First-principles data

At the a thermal average over PBEsol's bands (fitted to HSE06's) level, CdSc2S4 (Fd-3m) (carriers: electrons) shows an electrons' conductivity mass on HSE06's bands of 0.326 mₑ. According to a thermal average over PBEsol's bands (fitted to HSE06's, with spin-orbit coupling), chalcopyrite AgAlTe<sub>2</sub> has an electrons' conductivity mass on HSE06's bands of 0.152 mₑ and a holes' conductivity mass on HSE06's bands of 0.535 mₑ. According to a thermal average over PBEsol's bands (fitted to HSE06's), the cadmium tin oxide Cd<sub>2</sub>SnO<sub>4</sub> (#55) (carriers: electrons) has an electrons' conductivity mass on HSE06's bands of 0.210 mₑ. According to a thermal average over PBEsol's bands (fitted to HSE06's, with spin-orbit coupling), chalcopyrite ZnGeP<sub>2</sub> (#122) has an electrons' conductivity mass on HSE06's bands of 0.386 mₑ. At the a thermal average over PBEsol's bands (fitted to HSE06's) level, the magnesium zinc sulfide MgZnS<sub>2</sub> (#115) shows an electrons' conductivity mass on HSE06's bands of 0.245 mₑ. According to a thermal average over PBEsol's bands (fitted to HSE06's, with spin-orbit coupling), the bismuth scandium oxide BiScO<sub>3</sub> (#161) has an electrons' conductivity mass on HSE06's bands of 0.849 mₑ. According to a thermal average over PBEsol's bands (fitted to HSE06's), the zinc selenide ZnSe has an electrons' conductivity mass on HSE06's bands of 0.143 mₑ. According to a thermal average over PBEsol's bands (fitted to HSE06's), wurtzite AlN (P63mc) has an electrons' conductivity mass on HSE06's bands of 0.313 mₑ. According to a thermal average over PBEsol's bands (fitted to HSE06's, with spin-orbit coupling), AgGaAl<sub>2</sub>As<sub>2</sub>Te<sub>2</sub> (#115) (carriers: electrons) has an electrons' conductivity mass on HSE06's bands of 0.145 mₑ. At the a thermal average over PBEsol's bands (fitted to HSE06's) level, InGaAl2O6 (C2/c) shows an electrons' conductivity mass on HSE06's bands of 0.369 mₑ and a holes' conductivity mass on HSE06's bands of 2.559 mₑ. According to a thermal average over PBEsol's bands (fitted to HSE06's), the potassium samarium sulfide KSmS<sub>2</sub> (#166) has an electrons' conductivity mass on HSE06's bands of 0.567 mₑ. At the a thermal average over PBEsol's bands (fitted to HSE06's, with spin-orbit coupling) level, RuSbS (#14) shows an electrons' conductivity mass on HSE06's bands of 1.887 mₑ and a holes' conductivity mass on HSE06's bands of 0.630 mₑ. At the a thermal average over PBEsol's bands (fitted to HSE06's) level, the scandium indium nitride ScInN<sub>2</sub> (#26) shows an electrons' conductivity mass on HSE06's bands of 0.342 mₑ. According to a thermal average over PBEsol's bands (fitted to HSE06's, with spin-orbit coupling), the magnesium zinc telluride MgZn<sub>3</sub>Te<sub>4</sub> (#121) has an electrons' conductivity mass on HSE06's bands of 0.147 mₑ. According to a thermal average over PBEsol's bands (fitted to HSE06's), AlSiP (#160) (remark: not converged) has an electrons' conductivity mass on HSE06's bands of 0.428 mₑ. According to a thermal average over PBEsol's bands (fitted to HSE06's), the barium aluminum arsenide Ba<sub>3</sub>AlAs<sub>3</sub> (#64) has an electrons' conductivity mass on HSE06's bands of 0.687 mₑ. According to a thermal average over PBEsol's bands (fitted to HSE06's), the rubidium barium bromide Rb<sub>2</sub>BaBr<sub>4</sub> (#122) has an electrons' conductivity mass on HSE06's bands of 0.336 mₑ. At the a thermal average over PBEsol's bands (fitted to HSE06's, with spin-orbit coupling) level, Ga<sub>2</sub>SiTe (#122) shows an electrons' conductivity mass on HSE06's bands of 0.332 mₑ. At the a thermal average over PBEsol's bands (fitted to HSE06's) level, Cd<sub>2</sub>SiS<sub>4</sub> (#82) (carriers: both) shows an electrons' conductivity mass on HSE06's bands of 0.277 mₑ. According to a thermal average over PBEsol's bands (fitted to HSE06's, with spin-orbit coupling), 3R-ZrCl<sub>2</sub> has an electrons' conductivity mass on HSE06's bands of 0.728 mₑ and a holes' conductivity mass on HSE06's bands of 0.621 mₑ. At the a thermal average over PBEsol's bands (fitted to HSE06's) level, CsErO2 (P63/mmc) shows an electrons' conductivity mass on HSE06's bands of 0.459 mₑ. At the a thermal average over PBEsol's bands (fitted to HSE06's, with spin-orbit coupling) level, Ba<sub>2</sub>SnSe<sub>2</sub>S<sub>2</sub> (#40) shows an electrons' conductivity mass on HSE06's bands of 0.559 mₑ and a holes' conductivity mass on HSE06's bands of 1.183 mₑ. According to a thermal average over PBEsol's bands (fitted to HSE06's, with spin-orbit coupling), LaCdSbO (#129) has an electrons' conductivity mass on HSE06's bands of 1.109 mₑ. At the a thermal average over PBEsol's bands (fitted to HSE06's, with spin-orbit coupling) level, Ag<sub>2</sub>Ga<sub>2</sub>SeS<sub>3</sub> (#5) shows an electrons' conductivity mass on HSE06's bands of 0.186 mₑ and a holes' conductivity mass on HSE06's bands of 0.808 mₑ. According to a thermal average over PBEsol's bands (fitted to HSE06's), lithium niobate-type ZnGeO<sub>3</sub> has an electrons' conductivity mass on HSE06's bands of 0.277 mₑ. At the a thermal average over PBEsol's bands (fitted to HSE06's, with spin-orbit coupling) level, chalcopyrite BeSnAs<sub>2</sub> (#122) shows an electrons' conductivity mass on HSE06's bands of 0.330 mₑ and a holes' conductivity mass on HSE06's bands of 0.353 mₑ. At the a thermal average over PBEsol's bands (fitted to HSE06's) level, orthorhombic BaSi<sub>2</sub> (#62) shows an electrons' conductivity mass on HSE06's bands of 0.639 mₑ. According to a thermal average over PBEsol's bands (fitted to HSE06's, with spin-orbit coupling), BaZnOTe (#186) has an electrons' conductivity mass on HSE06's bands of 0.228 mₑ and a holes' conductivity mass on HSE06's bands of 0.400 mₑ. At the a thermal average over PBEsol's bands (fitted to HSE06's) level, tetragonal GeO<sub>2</sub> shows an electrons' conductivity mass on HSE06's bands of 0.276 mₑ. According to a thermal average over PBEsol's bands (fitted to HSE06's), zinc-blende ZnS (F-43m) has an electrons' conductivity mass on HSE06's bands of 0.212 mₑ. According to a thermal average over PBEsol's bands (fitted to HSE06's), Be<sub>2</sub>Si<sub>2</sub>As<sub>3</sub>P (#5) has an electrons' conductivity mass on HSE06's bands of 0.421 mₑ. According to a thermal average over PBEsol's bands (fitted to HSE06's), the calcium gallium phosphide CaGa<sub>2</sub>P<sub>2</sub> (#194) has an electrons' conductivity mass on HSE06's bands of 0.313 mₑ and a holes' conductivity mass on HSE06's bands of 0.206 mₑ.